Relaxed structures from a DFT study of the reaction Mo(CH2CHCH2)Cp(CO)2* → Mo(CH2CHCH)Cp(CO)2* + H* on Mo(110) precovered with 9.1 NH per nm²

They can include metastable forms and reference structures, such as a clean host or a free molecule. Learned potentials proposed many of the starting structures, and made any amorphous part.

A slab (H16Mo100N16), relaxed in rev-vdW-DF2 with the first 50 atoms held:
132
Lattice="13.6343 0 0 -4.5448 12.8545 0 0 0 25" pbc="T T F"
Mo 0 0 6
Mo 2.727 0 6
Mo 5.454 0 6
Mo 8.181 0 6
Mo 10.907 0 6
Mo -0.909 2.571 6
Mo 1.818 2.571 6
Mo 4.545 2.571 6
Mo 7.272 2.571 6
Mo 9.998 2.571 6
Mo -1.818 5.142 6
Mo 0.909 5.142 6
Mo 3.636 5.142 6
Mo 6.363 5.142 6
Mo 9.089 5.142 6
Mo -2.727 7.713 6
Mo 0 7.713 6
Mo 2.727 7.713 6
Mo 5.454 7.713 6
Mo 8.181 7.713 6
Mo -3.636 10.284 6
Mo -0.909 10.284 6
Mo 1.818 10.284 6
Mo 4.545 10.284 6
Mo 7.272 10.284 6
Mo 0.909 1.286 8.226
Mo 3.636 1.286 8.226
Mo 6.363 1.286 8.226
Mo 9.089 1.286 8.226
Mo 11.816 1.286 8.226
Mo 0 3.856 8.226
Mo 2.727 3.856 8.226
Mo 5.454 3.856 8.226
Mo 8.181 3.856 8.226
Mo 10.907 3.856 8.226
Mo -0.909 6.427 8.226
Mo 1.818 6.427 8.226
Mo 4.545 6.427 8.226
Mo 7.272 6.427 8.226
Mo 9.999 6.427 8.226
Mo -1.818 8.998 8.226
Mo 0.909 8.998 8.226
Mo 3.636 8.998 8.226
Mo 6.363 8.998 8.226
Mo 9.089 8.998 8.226
Mo -2.727 11.569 8.226
Mo 0 11.569 8.226
Mo 2.727 11.569 8.226
Mo 5.454 11.569 8.226
Mo 8.181 11.569 8.226
Mo 7.277 2.59 10.403
Mo 0.917 5.11 10.438
Mo 3.638 5.094 10.438
Mo 6.378 5.143 10.428
Mo 11.801 5.118 10.422
Mo 9.066 5.16 10.426
Mo -2.717 7.686 10.437
Mo 5.493 7.688 10.429
Mo 8.193 7.705 10.432
Mo 7.311 10.306 10.444
Mo 0.934 12.843 10.446
Mo 3.674 12.851 10.448
Mo 0.012 0.015 10.471
Mo 10.933 0.009 10.461
Mo -0.895 2.572 10.489
Mo 1.818 2.555 10.467
Mo 4.554 2.553 10.462
Mo 10 2.572 10.467
Mo 0.005 7.67 10.461
Mo 2.77 7.666 10.499
Mo -3.613 10.28 10.464
Mo -0.887 10.264 10.462
Mo 1.865 10.252 10.473
Mo 4.6 10.253 10.471
Mo -1.809 12.846 10.464
Mo 6.412 1.122 12.624
Mo 8.963 1.322 12.617
Mo 5.492 3.648 12.65
Mo 8.125 3.863 12.576
Mo 10.764 3.957 12.6
Mo 4.614 6.125 12.648
Mo -0.849 6.456 12.631
Mo 7.243 6.467 12.65
Mo 10.009 6.482 12.565
Mo -0.116 3.894 12.693
Mo 1.905 6.387 12.69
Mo 3.956 8.845 12.743
Mo 1.079 8.935 12.726
Mo -1.673 9.024 12.7
Mo 9.305 9.01 12.659
Mo 6.668 9.058 12.654
Mo 2.782 11.402 12.672
Mo 0.082 11.487 12.744
Mo 3.668 1.185 12.759
Mo 0.9 1.278 12.772
Mo 11.723 1.311 12.754
Mo 2.679 3.774 12.77
Mo -2.628 11.591 12.766
Mo 5.488 11.574 12.753
Mo 8.274 11.594 12.757
N 5.569 7.64 13.794
N 12.009 3.076 13.912
N -0.4 7.985 13.939
N 2.436 8.009 13.911
N 5.077 0.285 13.958
N 2.222 0.373 14.025
N 10.207 0.447 13.956
N 13.057 0.408 13.995
N 4.113 2.866 13.957
N 1.191 3.005 13.986
N 3.166 5.421 13.968
N -1.336 10.608 13.986
N 1.409 10.557 13.963
N 4.109 10.563 13.957
N 6.851 10.64 13.971
N 9.587 10.577 13.965
H 5.58 7.627 14.823
H 12.081 3.044 14.934
H 2.487 7.902 14.932
H 5.161 0.212 14.977
H 10.22 0.425 14.982
H 13.101 0.375 15.021
H 4.196 2.806 14.978
H 1.203 2.941 15.011
H 3.212 5.421 14.993
H -0.312 7.971 14.961
H -1.252 10.537 15.006
H 1.525 10.514 14.982
H 4.103 10.545 14.983
H 9.675 10.541 14.986
H 6.908 10.597 14.995
H 2.269 0.338 15.05
